bismuth monotelluride (space group F$\bar{4}$3m) by PET-OMAD-S (machine-learned potential) → energy difference ΔE vs. the rock salt (B1) structure 398.4 meV atom⁻¹
zinc selenide (space group P6$_{3}$/mmc) by hybrid DFT (HSE06) (remark: doubtful: it includes the strain energy of another functional's geometry) → energy difference ΔE vs. the rock salt (B1) structure 3.01 meV atom⁻¹
HgO (space group F-43m) by DFT (r2SCAN) → energy difference ΔE vs. the rock salt (B1) structure 19.91 meV atom⁻¹